Computed values

| Formula | Space group | Functional | Conduction-band effective mass [m_e] |
|---|---|---|---|
| Sn3S5Te | P31m, trigonal | SG4 | 0.38 |